r2SCAN+rVV10//rev-vdW-DF2 predicts that the step BF* + H* → HF* + B* on the (111) facet of Mo (remark: the same calculation in rev-vdW-DF2 missed its lab check; only an estimate, as no saddle converged) has an E$_{a}$ relative to separately adsorbed reactants of 1.62 eV. optB88-vdW//rev-vdW-DF2 predicts that the reaction CoCp(CO)2* + H* → Co(CO)2* + CpH* on Co(0001) (remark: the same calculation in rev-vdW-DF2 missed its lab check; only an estimate, as no saddle converged) has an E$_{a}$ relative to separately adsorbed reactants of 2.25 eV. RPBE//rev-vdW-DF2 gives the surface reaction of acac ligands with adsorbed HCOOH to adsorbed Hacac and HCOO on Ru(10$\bar{1}$5) (Hacac: acetylacetone (enol), acac: acetylacetonate) (remark: the barrier may be too low, as DFT didn't follow the whole path) an E$_{a}$ relative to separately adsorbed reactants of 0.61 eV. RPBE//rev-vdW-DF2 predicts that the surface reaction CH$_{2}$CHCHCH$_{2}$(ads) + O(ads) → CH$_{2}$CHCCH$_{2}$(ads) + OH(ads) on Ir(111) (remark: a lower path, on which other bonds change too, may exist) has an E$_{a}$ relative to separately adsorbed reactants of 1.65 eV. rev-vdW-DF2 gives the conversion of adsorbed Al(CH₃)₃ and adsorbed RhCl₃ into adsorbed Al(CH₃)₃Cl and adsorbed RhCl₂ on Al/Rh-terminated RhAl(110) (remark: this method missed its lab check; close to its periodic image, so may depend on the cell's size; further bonds break past the saddle) an E$_{a}$ relative to separately adsorbed reactants of 0.25 eV. optB88-vdW//rev-vdW-DF2 gives *NH$_{2}$ + *O → *NH + *OH over Mo/N-terminated β-phase Mo$_{2}$N(001) (remark: the same calculation in rev-vdW-DF2 missed its lab check) an E$_{a}$ relative to separately adsorbed reactants of 1.06 eV. r2SCAN+rVV10//rev-vdW-DF2 gives the reaction acac* + O* → CH3C(O)CHC(CH2)O* + OH* on Rh(111) (acac: acetylacetonate) (remark: the same calculation in rev-vdW-DF2 missed its lab check; the slab's lower magnetic state isn't used) an E$_{a}$ relative to separately adsorbed reactants of 1.10 eV. rev-vdW-DF2 predicts that the reaction W((CH3)3CN)2(N(CH3)2)2* + O* → W(CH3C(CH2)(CH3)N)((CH3)3CN)(N(CH3)2)2* + OH* on W(110) (remark: this method missed its lab check) has an E$_{a}$ relative to separately adsorbed reactants of 1.47 eV.